| crystal | symmetry | system | functional | remark | result | experiment |
|---|---|---|---|---|---|---|
| Y₂Ir₄CoSi₃ | P-4m2, No. 115 | Ag_Ir center (site 1 of 3), 1 of 16 replaced | GGA-PBEsol | - | DOS within ~0.4 eV of EF 0.620 states/eV per atom; spin polarization near EF -5.87 %; M_tot per cell 4.245 μB; max. atomic spin moment ms 1.130 μB | - |
| ZrNiSi₂ | Cmcm, No. 63 | Cu_Ni center, 1 of 8 replaced | DFT-LDA | - | DOS within ~0.4 eV of EF 0.282 states/eV per atom | - |
| FePt | C2/m, No. 12 | (100)-oriented surface, 8.6-Å-thick slab | GGA-PBEsol | - | DOS within ~0.2 eV of EF 0.900 states/eV per atom; spin polarization near EF -55.01 %; max. atomic spin moment ms 2.941 μB | - |
| CoPt₃ | R-3m, No. 166 | (11-20)-oriented surface, 13.6-Å-thick slab | r²SCAN | - | theoretical energy gap 0.00 eV | - |
| Pd₃Au₃Ga₂ | P-62m, No. 189 | (10-10)-oriented surface, 6.1-Å-thick slab | GGA-PBEsol | - | DOS within ~0.2 eV of EF 0.387 states/eV per atom | - |
| ZrNb₂N₃ | R32, No. 155 | V_Nb× center (site 2 of 2), relative to the pure elements, supercell of 48 atoms | AM05 | doubtful: it includes the strain energy of another functional's geometry | defect formation enthalpy ΔHf 1.61 eV | - |
| Ba₂ScTiO₆ | Fm-3m, No. 225 | - | HSE | - | theoretical energy gap 0.00 eV | - |
| InGa₃N₂As₂ | Pm, No. 6 | V_Ga× center (site 1 of 3), relative to the pure elements, supercell of 32 atoms | PET-OMat-S (machine-learned potential) | - | defect formation enthalpy ΔHf 1.82 eV | - |
| Mg2Ir2Si | P4/mbm | - | HSE | - | theoretical energy gap 0.00 eV | - |
| Sc₆MoAs₂ | P-62m, No. 189 | (10-10)-oriented surface, 6.3-Å-thick slab | WC | doubtful: it includes the strain energy of another functional's geometry | surface energy per unit area 1.20 J/m² | - |
| MnNi₃Ga₂ | P-3m1, No. 164 | (11-20)-oriented surface, 8.1-Å-thick slab | GGA-PBEsol | - | DOS within ~0.2 eV of EF 0.618 states/eV per atom; spin polarization near EF -23.79 %; max. atomic spin moment ms 3.708 μB | - |
| BaNb₅O₈ | P4/m, No. 83 | Arᵢ× center, supercell size: 28 atoms | HSE | - | DOS within ~0.4 eV of EF 0.129 states/eV per atom | - |
| Mo₂Ru₃Si₃Ge₂ | P2/m, No. 10 | V_Si× center (next to 2 Ge, 2 Mo, 6 Ru and 4 Si), supercell size: 30 atoms | DFT-LDA | - | DOS within ~0.4 eV of EF 0.539 states/eV per atom | - |
| Li₁₄MnCuO₉ | P3, No. 143 | - | HSE12s | doubtful: it includes the strain energy of another functional's geometry | alloy formation enthalpy from the P-3 parent compounds Li₁₄Mn₂O₉ and Li₁₄Cu₂O₉ 16.01 meV atom⁻¹ | - |
| CoNiSi₄ | Pmmn, No. 59 | Ru_Co center, 1 of 4 replaced | WC | doubtful: it includes the strain energy of another functional's geometry | substitution energy E_sub 0.86 eV | - |
| tetradymite-type Bi₂Te₂Se | R-3m, No. 166 | Br_Te center, 1 of 14 replaced | rVV10 | - | substitution energy E_sub -0.52 eV | - |
| Mg₂Ru₂Sn | P4/mbm, No. 127 | (100)-oriented surface, 13.2-Å-thick slab | r2SCAN+SOC | - | DOS within ~0.2 eV of EF 0.836 states/eV per atom | - |
| Zr₄CN | I4₁md, No. 109 | (110)-oriented surface, 8.1-Å-thick slab | r²SCAN | - | theoretical energy gap 0.00 eV | - |
| θ-TaN | P-6m2 | As substituting for N, 1 in 18 | GGA-PBEsol | - | DOS within ~0.4 eV of EF 0.065 states/eV per atom | - |
| In₂GaAlTe₄ | C2, No. 5 | (100)-oriented surface, 17.6-Å-thick slab | r²SCAN | doubtful: the cells may differ in a second way, such as a distortion that only some of them made, so their differences needn't come from the stated change | surface energy per unit area 0.24 J/m² | - |
| WCo | R-3m, No. 166 | - | MACE-MPA-0 (machine-learned potential) | - | average volume per atom 13.5 Å³/atom | - |
| BeSe | P4/nmm, No. 129 | Hᵢ× center, supercell size: 64 atoms | HSE06+D3(BJ) | - | theoretical largest energy gap near the Fermi level 2.690 eV; theoretical ε(lowest unoccupied) − ε(highest occupied) 2.690 eV; M_tot per cell 1 μB; max. atomic spin moment ms 0.644 μB | undoped BeSe (F-43m): band gap = 4.2 eV |
| SrMg5 | P4/mmm | neutral Sr vacancy, 54-atom cell, Mg-rich | HSE | doubtful: it includes the strain energy of another functional's geometry | defect formation enthalpy ΔHf 1.16 eV | - |
| La₂Rh₃Zn | P6₃/mmc, No. 194 | - | PET-OMat-S (machine-learned potential) | without LO-TO splitting | highest Γ-point phonon frequency 224 cm-1 | - |
| YPt₂Cu₂ | I4/mmm, No. 139 | - | HSE | - | DOS within ~0.4 eV of EF 0.234 states/eV per atom | - |
| β-CuCNS | P6₃mc, No. 186 | Cr_Cu center, 1 of 8 replaced | AM05 | - | M_tot per cell 5 μB; max. atomic spin moment ms 4.178 μB | - |
| ScPd₅S | P4/mmm, No. 123 | V_Pd× center (11-fold site), relative to the pure elements, supercell of 28 atoms | PET-OMAD-S (machine-learned potential) | - | defect formation enthalpy ΔHf 1.24 eV | - |
| TaVO₅ | Pmc2₁, No. 26 | v_O× center (site 5 of 5), supercell size: 28 atoms | DSH | - | theoretical ε(lowest unoccupied) − ε(highest occupied) 3.539 eV; M_tot per cell 2 μB; max. atomic spin moment ms 0.832 μB | - |
| HfTi₃Pd₄In₂Sb₂ | C2, No. 5 | - | MACE-MPA-0+D3(BJ) (machine-learned potential) | - | average volume per atom 19.6 Å³/atom | - |
| Ba₂YS₃ | C2/m, No. 12 | (010)-oriented surface, 6.3-Å-thick slab | GGA-PBEsol | - | surface energy per unit area 0.97 J/m² | - |
| MgHfRh₄Zn₂ | P4/mmm, No. 123 | - | vdW-DF3-opt2 | - | DOS within ~0.4 eV of EF 0.410 states/eV per atom | - |
| ScBi2S4Cl | C2/m | (010) surface, 7.8 Å film | r²SCAN | - | theoretical min. direct gap 2.140 eV | - |